Formula & System & Functional & Remark & Result \\
\hline
SiH2Cl adsorbed on Si-terminated tetragonal MoSi2(112) precovered with 6.5 Br per nm² & 1.24 nm² cell & r2SCAN+rVV10//rev-vdW-DF2 & the same calculation in rev-vdW-DF2 missed its lab check on clean surfaces; the surface itself rearranges; the layer rearranges into a higher form than its reference, and a lower one may exist; the layer has a lower arrangement that the search missed & reaction energy to form it from the gases SiH$_4$, HCl and H$_2$ -0.93 eV \\
near-interface Ga vacancy in a pseudomorphic In$_{0.5}$Ga$_{0.5}$As/InP(001) heterostructure & 5.2 Å into the In0.5Ga0.5As from interface 1, at a site bonded to 4 As, Fermi level at the VBM of In0.5Ga0.5As, against α-Ga & r2SCAN & one site in one model; the defect moves or rebonds away from this site; not checked against measurements & formation energy for a defect charge of +3 3.62 eV; formation energy for a defect charge of 0 3.48 eV \\
nitrogen interstitial close to the SiO$_2$/Si$_3$N$_4$ interface & 3.1 Å into the amorphous Si3N4 from interface 1, bonded to 1 N + 2 Si at charge +1, bonded to 3 Si at charge -3, Fermi level at the VBM of amorphous Si3N4, against N2 molecules & HSE06 & one site in one model; not checked against measurements & formation energy for a defect charge of +1 0.71 eV; formation energy for a defect charge of 0 1.58 eV; formation energy for a defect charge of -1 3.15 eV; formation energy for a defect charge of -2 6.52 eV; formation energy for a defect charge of -3 9.62 eV \\
interstitial F in amorphous In-Zn oxide (In:Zn = 2:1) & at a site where it rests at charge -1 as a fluoride ion, with F bonded to Zn at 2.16 Å, In at 2.25 Å, In at 2.35 Å, Fermi level at the conduction band minimum, against ½F2 & HSE06 & a learned potential made the glass; not checked against measurements; one site in one model; includes a lasting rearrangement of the glass & energy of formation for charge state -1 -2.96 eV \\
interstitial oxygen near the Al$_2$O$_3$/Si(001) heterointerface & 7.7 Å into the Si from interface 2, the lower (001) face of Si against Al2O3, bonded to 2 Si at charge 0, Fermi level at the VBM of Si, against O2 molecules & HISS & one site in one model; not converged with the cell's size; not checked against measurements & formation energy for a defect charge of 0 -3.05 eV \\
CH2 adsorbed on Ru(0001) precovered with 0.6 cymene per nm² & 1.59 nm² cell, cymene: p-cymene & rev-vdW-DF2 & this method missed its lab check on clean surfaces & formation energy relative to CH$_4$(g) and H$_2$(g) 0.47 eV \\
H_i near the Al$_2$O$_3$/InP(001) interface with In termination & 9.1 Å into the InP from interface 1, the upper cation-terminated (001) face of InP against Al2O3, bonded to 1 P at charge +1, bonded to 1 In at charge -1, Fermi level at the VBM of InP, against H2 molecules & HSE06 & one site in one model; not checked against measurements & formation energy for a defect charge of +1 0.16 eV; formation energy for a defect charge of 0 1.72 eV \\
CH$_2$C(O)O adsorbate on Ir(100) & - & RPBE//rev-vdW-DF2 & the same calculation in rev-vdW-DF2 missed its lab check & reaction energy to form it from the gases CH$_4$, H$_2$O and H$_2$ 3.21 eV \\